DFT results

We ran r²SCAN on a neutral B interstitial in WC-type NbN [P-6m2] (36-atom cell, Nb-rich) (remark: doubtful: it includes the strain energy of another functional's geometry) and found that its formation energy is 4.53 eV.
When the neutral nitrogen vacancy (V_N) (site 2 of 2) in AlSc2N3 [Immm, orthorhombic] (30-atom simulation cell, with respect to the elemental phases) is calculated with PBE, the formation energy is 3.34 eV.
We ran MACE-MPA-0+D3(BJ) (machine-learned potential) on neutral tellurium on the antimony site (Te_Sb) in Sb2Se2Te [R-3m, rhombohedral] (+1% biaxial epitaxial strain on (0001) (ordered-phase indexing), 35-atom simulation cell, elemental phases as reference) and found that its formation energy is 0.81 eV.
We ran LDA on a neutral Se vacancy (site 1 of 3) in In4Se3S [P3m1] (32-atom cell, from the pure elements) (remark: doubtful: it includes the strain energy of another functional's geometry) and found that its formation energy is 2.44 eV.
When a neutral Al vacancy (site 3 of 3) in Al2O3 [R-3] (40-atom cell, O-rich) is calculated with r2SCAN+rVV10 (remark: doubtful: it includes the strain energy of another functional's geometry), the formation energy is 3.58 eV.
When the neutral strontium vacancy (V_Sr) in Al4Sr [I4/mmm, tetragonal] (25-site supercell, μ_Sr at the Sr-rich limit) is calculated with MACE-MPA-0 (machine-learned potential), the formation energy is 2.83 eV.
We ran PBEsol+D3(BJ) on the neutral tellurium vacancy (V_Te) (6-fold site) in ordered Sb2Se1.5Te1.5 [P-1, triclinic] (30-atom simulation cell, with respect to the elemental phases) (remark: doubtful: it includes the strain energy of another functional's geometry) and found that its formation energy is 1.89 eV.
We ran PBE+D3(BJ) on a neutral Mo vacancy in W3MoS7Se [P3m1] (48-atom cell, from the pure elements) and found that its formation energy is 6.85 eV.
We ran LDA on a neutral Y vacancy (site 2 of 2) in Y2Sc3AlN6 [P3m1] (36-atom cell, from the pure elements) and found that its formation energy is 8.83 eV.
When the neutral sulfur vacancy (V_S) in ordered SnS0.5Se0.5 [R-3m, rhombohedral] (32-atom simulation cell, with respect to the elemental phases) is calculated with PBEsol (remark: doubtful), the formation energy is 2.19 eV.
When a neutral N interstitial in PtNiAl3 [Cm] (under -0.5% of biaxial strain in the (11-20) plane, 30-atom cell, from the pure elements) is calculated with PBEsol, the formation energy is 0.29 eV.
We ran LDA on the neutral antimony vacancy (V_Sb) in GeBiSbTe4 [R3m, rhombohedral] (28-atom simulation cell, with respect to the elemental phases) (remark: doubtful: it includes the strain energy of another functional's geometry) and found that its formation energy is 1.59 eV.
When the neutral antimony vacancy (V_Sb) in Mn2CaSb2 [P-3m1, trigonal] (-2.4% biaxial epitaxial strain on (0001) (ordered-phase indexing), 30-atom simulation cell, elemental phases as reference) is calculated with LDA (remark: doubtful: it includes the strain energy of another functional's geometry), the formation energy is 3.17 eV.
When the neutral antimony vacancy (V_Sb) (next to 3 Al and 1 Ga) in AlGa2Sb3 [P3m1, trigonal] (24-atom simulation cell, with respect to the elemental phases) is calculated with PET-MAD-S 1.6 (machine-learned potential), the formation energy is 3.61 eV.
We ran PET-OMat-S (machine-learned potential) on a neutral native silicon interstitial (Si_i) in ordered Sn0.25Si0.25Ge0.5 [P3m1, trigonal] (36-atom simulation cell, with respect to the elemental phases) and found that its formation energy is 2.14 eV.
When the neutral tin vacancy (V_Sn) (site 2 of 2) in Sn3Si4Ge7 [I-4m2, tetragonal] (28-atom simulation cell, with respect to the elemental phases) is calculated with PBE (remark: doubtful), the formation energy is 2.22 eV.
When neutral molybdenum on the tellurium site (Mo_Te) in MoSeTe [P-6m2, hexagonal] (24-atom simulation cell, with respect to the elemental phases) is calculated with PET-MAD-S 1.6 (machine-learned potential) (remark: doubtful: it includes the strain energy of another functional's geometry), the formation energy is 3.59 eV.
When the neutral aluminum vacancy (V_Al) (next to 3 Al and 8 Cu) in eta2-CuAl (30-site supercell, μ_Cu at the Cu-rich limit) is calculated with PET-MAD-S 1.6 (machine-learned potential), the formation energy is 1.42 eV.
We ran PBEsol on the neutral nitrogen vacancy (V_N) (site 8 of 8) in AlGa6InN8 [Pm, monoclinic] (32-atom simulation cell, with respect to the elemental phases) and found that its formation energy is 4.00 eV.
When the neutral calcium vacancy (V_Ca) in CaSr2F6 [P-3m1, trigonal] (36-atom simulation cell, with respect to the elemental phases) is calculated with PET-OMat-S (machine-learned potential), the formation energy is 12.97 eV.
When a neutral O interstitial in ScInN2 [P4/mmm] (32-atom cell, from the pure elements) is calculated with SevenNet-l3i5+D3(BJ) (machine-learned potential), the formation energy is 0.67 eV.
We ran PBEsol on the neutral aluminum vacancy (V_Al) (site 3 of 6) in Al3As2Sb [P3m1, trigonal] (48-atom simulation cell, with respect to the elemental phases) (remark: doubtful) and found that its formation energy is 2.92 eV.
When the neutral tin vacancy (V_Sn) (next to 6 Ag and 3 Sc) in SnAgSc [P31m, trigonal] (27-atom simulation cell, with respect to the elemental phases) is calculated with LDA (remark: doubtful: it includes the strain energy of another functional's geometry), the formation energy is 2.29 eV.
We ran PBEsol on the neutral germanium vacancy (V_Ge) (site 1 of 7) in ordered Ge0.875Sn0.125 [Pmn21, orthorhombic] (32-site supercell, μ_Ge at the Ge-rich limit) (remark: doubtful) and found that its formation energy is 1.48 eV.